First-principles data

wurtzite GaN [P63mc], Cd on Ga's site next to Cd on Ga's site, charge +1, spin 3/2, about C1 symmetry, nucleus: Cd with 4 N at 2.11 to 2.19 Å, part of the defect, 2.14 Å from the atom with the most spin; DFT-HSE06 (remark: the isotropic part lacks core polarization); Fermi contact coupling constant of ¹¹¹Cd 278 MHz; anisotropic ¹¹¹Cd hyperfine coupling constant b (A∥ = a + 2b) 10.5 MHz